DFT results

* double perovskite Sr2AlTaO6 (No. 225), Bi at the Sr position, 1 in 8: r²SCAN calculated widest gap near the Fermi level 2.965 eV, calculated gap between filled and empty levels 0.810 eV
* tetragonal Ga1 Ge1 Na1 S4 (No. 82), Fe at the Ge position, 1 in 4: PBEsol net spin moment of the cell 4 μB, largest spin moment on one atom 2.774 μB
* trigonal barium manganese platinum oxide BaMnPtO6 (11-20) surface (No. 149), 5.1 Å film: BLYP (remark: doubtful: it includes the strain energy of another functional's geometry) surface energy 0.59 J/m²
* hexagonal intermetallic Zr3IrGa5 (10-10) surface (No. 189), 23.0 Å film: r²SCAN+SOC calculated band gap 0.00 eV
* Al5Sb3Se3 (Pmm2), Si substituting for Al (next to 3 Sb and 1 Se), 5% Si: r²SCAN calculated widest gap near the Fermi level 1.197 eV, calculated gap between filled and empty levels 0.000 eV
* tetragonal magnesium ruthenium germanide MgRu2Ge2 (No. 139), Ag at the Ru position, 1 in 10: r²SCAN substitution energy 1.08 eV
* hexagonal intermetallic GdPt2In (10-10) surface (No. 194), 11.8 Å film: HISS calculated band gap 0.00 eV
* hexagonal Ag2 S6 Sb1 V3 (No. 189), neutral vanadium vacancy, 36-atom cell: PBEsol density of states within about 0.4 eV of the Fermi level 0.490 states/eV per atom
* tetragonal intermetallic CuHf2Bi3 (No. 115), neutral Hf interstitial, 24-atom cell: PBEsol density of states within about 0.4 eV of the Fermi level 0.594 states/eV per atom
* tetragonal Ge1 Mn2 Si1 Y1 (100) surface (No. 107), 3.9 Å film: PBEsol mean distance to the nearest neighbour 2.467 Å, distance between the film's outermost nuclei 2.739 Å, shortest distance between two atoms 2.316 Å
* ZnTe (F-43m), Cl substituting for Te, 6.25% Cl: r²SCAN lattice constant a 6.111 Å, mean distance from the doped site to its 4 nearest neighbours 2.650 Å, change in volume per atom -0.123 %
* monoclinic cadmium tin zinc oxide CdSnZnO3 (No. 11): SevenNet-l3i5 (machine-learned potential) bulk modulus 46 GPa